With r2SCAN meta-GGA, we obtain for CaSc2Se4 [Cmcm] a shear modulus of 34.9 GPa, a Young's modulus of 88.8 GPa, a Poisson ratio of 0.27, a density of 4.44 g/cm³, a hydrostatic bulk modulus of 65.0 GPa and a universal anisotropy index of 0.28.
With r2SCAN+rVV10, we obtain for monoclinic Bi3IrS6 [P21/m] a shear modulus of 17.1 GPa, a Young's modulus of 45.2 GPa, a Poisson ratio of 0.32, a density of 7.04 g/cm³, a hydrostatic bulk modulus of 38.3 GPa and a universal anisotropy index of 2.9.